{"compound": "monoclinic Nb2W2CN3", "space_group": "Pm", "system": "Mo atom occupying a W lattice site (next to 2 C and 4 N), 1/6 substitution", "method": "DFT (PBE)", "remark": "doubtful: it includes the strain energy of another functional's geometry", "ΔE_sub [eV]": -0.22}
{"compound": "monoclinic ordered Ge0.4Si0.6", "space_group": "C2/m", "method": "DFT (PBE)", "cell length a [angstrom]": 13.09, "lattice parameter b [angstrom]": 3.946, "c lattice constant [angstrom]": 9.668}
{"compound": "Rb2S3", "space_group": "Cmc21", "system": "(100) surface, 15.1 Å film", "method": "DFT (PBE)", "E_vac − E_VBM [eV]": 4.43}
{"compound": "AlCu", "space_group": "R-3m", "system": "Sn substituting for Al, 1 in 16", "method": "DFT (PBEsol)", "cell length a [angstrom]": 2.782, "c lattice constant [angstrom]": 12.20, "mean dopant-site bond length (CN = 12) [angstrom]": 2.768, "change in average atomic volume [%]": 2.234}
{"compound": "trigonal ordered CrMo0.75W0.25N2", "space_group": "P-3m1", "method": "DFT (PBEsol)", "remark": "doubtful", "E_f [eV per atom]": -0.63}
{"compound": "orthorhombic ordered Hf0.5Ti0.5Si (110) surface", "space_group": "Pmc2_1", "system": "9.0 Å thick film", "method": "DFT (PBE)", "specific surface energy [J/m²]": 2.06}
{"compound": "TiW4", "space_group": "R-3m", "system": "(0001) surface, 9.2 Å film", "method": "revPBE", "density of states within about 0.2 eV of the Fermi energy [states/eV per atom]": 0.813}
{"compound": "orthorhombic SnGeSi", "space_group": "Imm2", "method": "DFT (PBEsol)", "cell volume per atom [A^3/atom]": 25.4}
{"compound": "orthorhombic Sr4PdPb (100) surface", "space_group": "Pmn2_1", "system": "10.7 Å thick film", "method": "vdW-DF-cx", "density of states within about 0.2 eV of the Fermi energy [states/eV per atom]": 0.608}
{"compound": "1T-TaS2", "space_group": "P-3m1", "system": "sheet, 2 layers", "method": "DFT-LDA", "energy of cleavage [J/m²]": 0.30}
{"compound": "W2Mo2S5Se3", "system": "sheet", "method": "DFT (PBEsol)", "remark": "doubtful", "conduction band minimum below the vacuum level [eV]": 3.61}
{"compound": "trigonal Cs5AgSe3", "space_group": "P31m", "system": "neutral Cs vacancy (3-fold site), 27-atom supercell, referenced to the pure elements", "method": "DFT (PBE)", "ΔEf [eV]": 1.66}